formula  symmetry  method  thin-film extinction coefficient (k) at λ = 633 nm  film RI at 633 nm
Cd2Ga4SiP4S4  P-4  r²SCAN with the gap of HSE06, with independent particles  0.00  2.87
cubic Ti8Hg6LaTlO24  Pm-3  r²SCAN+rVV10 with the gap of HSE06, with independent particles  0.00  2.83
CaAuTiNbO6  R3  r²SCAN with the gap of HSE06, with independent particles  0.00  2.49
Cd3Ga2Si2P4S4  P-4  r²SCAN with the gap of HSE06, with independent particles  0.00  2.79
monoclinic RuZnS4  P21/c  r²SCAN with the gap of HSE06, with independent particles  0.02  3.44
rhombohedral SnTi2CaO6  R3  r²SCAN with the gap of HSE06, with independent particles  0.00  2.54
monoclinic Au8ZnHg3O16  C2  r²SCAN+rVV10 with the gap of HSE06, with independent particles  0.00  2.79
orthorhombic Bi7La9O16Se8  Amm2  r²SCAN with the gap of HSE06, with independent particles  0.00  2.71
tetragonal Ti2HgCaO6  P42212  r²SCAN with the gap of HSE06, with independent particles  0.00  2.46
triclinic SnTi3O7  P-1  r²SCAN with the gap of HSE06, with independent particles  0.00  2.50
orthorhombic MgGe2B12  Imma  r²SCAN+rVV10 with the gap of HSE06, with independent particles  0.01  3.24
orthorhombic Mo2WGaLiO8  Cmc21  r²SCAN with the gap of HSE06, with independent particles  0.00  2.55
LiMg2NTe  P4/mmm  r²SCAN with the gap of HSE06, with independent particles  0.01  2.97
rhombohedral Ti4Hg3PbO12  R-3  r²SCAN+rVV10 with the gap of HSE06, with independent particles  0.00  2.67